DFT results

- Rh5InAl4 (space group P4/mmm), Tl substituting for Al (site 1 of 2), 1 in 16: r2SCAN+SOC ΔE_sub 3.55 eV
- Sn1 Te3 (space group P4/mmm, No. 123), substitutional In on the Sn site, 1 in 8: HSE06 hybrid DFT (remark: doubtful: it includes the strain energy of another functional's geometry) ΔE_sub -0.12 eV
- Ge4 Mg1 Pd3 Sr2 (space group C222, No. 21), substitutional La on the Sr site, 1 in 6: r2SCAN+SOC (remark: doubtful: it includes the strain energy of another functional's geometry) ΔE_sub -0.94 eV
- In3SnBi (space group C2/m), Cd substituting for In (next to 3 Bi, 6 In and 3 Sn), 1 in 18: SOGGA11 (remark: doubtful: it includes the strain energy of another functional's geometry) ΔE_sub 0.22 eV
- Cr1 Mn1 Si2 Y1 (space group I-4m2, No. 119), substitutional Cu on the Mn site, 1 in 5: r2SCAN meta-GGA ΔE_sub 0.49 eV
- Ga5 Ir1 Zr1 (space group P4/mmm, No. 123), substitutional Ge on the Ga site (12-fold site), 1 in 20: GGA-PBEsol ΔE_sub 0.48 eV
- karelianite (vanadium trioxide), substitutional Pt on the vanadium site, 1 in 16: GAM (remark: doubtful: it includes the strain energy of another functional's geometry) ΔE_sub 5.04 eV
- Mg2BeRh5B2 (space group P4/mbm), Ga substituting for B, 1 in 8: optPBE-vdW ΔE_sub 1.42 eV
- Cu2 Yb1 (space group P63/mmc, No. 194), substitutional Pd on the Cu site (site 1 of 2), 1 in 24: SevenNet-0 (machine-learned potential) ΔE_sub -1.06 eV
- Au1 Si1 Sr1 (space group P-6m2, No. 187), substitutional Sn on the Si site, 1 in 8: PBEsol+SOC (remark: doubtful) ΔE_sub 0.05 eV
- ordered Sc0.5Al0.5N (space group Pm, No. 6), substitutional Ge on the Al site (site 3 of 4), 1 in 8: PET-MAD-S 1.6 (machine-learned potential) ΔE_sub 2.43 eV
- Ge1 Hf2 (space group I4/mcm, No. 140), substitutional Li on the Ge site, 1 in 8: SevenNet-l3i5 (machine-learned potential) ΔE_sub 2.48 eV